Simulation summary

ScPt₂Cu [I4/mmm]
functional: LDA (VWN)
computed bandgap energy: 0.00 eV

Sc₂ZnAl₃ [R3̄m], (0001) biaxial strain, ε = -0.75%
functional: r²SCAN
average volume per atom: 17.4 Å^3/atom

CsVAs₂ [Fd3̄m]
functional: GGA-PBEsol
formation enthalpy: -0.23 eV atom⁻¹

SrNi₂Si₂N [I4/mmm], +3% strain applied along the [100] axis
functional: r²SCAN-L
near-Fermi-level density of states (DOS, window half-width ≈ 0.2 eV): 0.342 states/eV per atom
strain energy E_s: 5.127 meV/atom
uniaxial tensile stress (negative in compression): 3.844 GPa

MgAsSe₃ [R3̄]
functional: DFT-LDA
computed bandgap energy: 1.33 eV

Ba2LaNbO6 [I4/m]
functional: HSE
computed bandgap energy: 4.62 eV

NiAs-type MgSe [P6₃/mmc], +1.5% (0001) biaxial strain, out-of-plane dimension fixed
functional: AM05
computed bandgap energy: 2.14 eV
measured: unstrained MgSe (zincblende, F-43m): band gap = 4.0 eV

RbLiSO₄ [F4̄3m]
functional: GGA-PBEsol
remark: doubtful
hole effective mass m_h* harmonically averaged over directions: 2.636 m0